{"formula": "Cd3STe2(11-20) surface", "sg": "P3m1", "case": "film thickness 6.6 Å", "xc": "GGA-PBEsol", "calculated direct gap Eg,dir [eV]": 1.529}